Simulation summary

HSE06 ΔSCF on r²SCAN geometries gives an In atom (with a share of the trapped electrons; neighbours O at 2.13 and 2.19 Å; nearest metal Zn at 3.25 Å; 3.08 Å from the defect) at an O vacancy holding one H (charge -1; as H on metal; the missing O was bonded to 2 In and 1 Ga; nearest metals Ga at 1.9 Å, In at 2.0 Å, In at 3.1 Å, Zn at 3.1 Å and In at 3.8 Å) in low-density non-crystalline InGaZnO4 (mass density 4.75 g/cm³) (remark: not checked against measurements; a learned potential made the glass; it may ionize in a larger cell; metals trap two of the electrons, and in HSE06 such forms are almost never as stable as charge +1; without the cell's charged background, about 0.2 eV higher per unit of positive charge) an indium 3d core-level binding energy minus its mean value in the film without defects of -1.03 eV.